First-principles data

Within RPBE on r2SCAN geometries, Mn(i) migration in cubic niobium metal in Im-3m, cubic (remark: not checked against measurements; a lower path may be missing) is found to have a highest saddle-point energy along the Mn diffusion path relative to bulk Mn of 2.54 eV.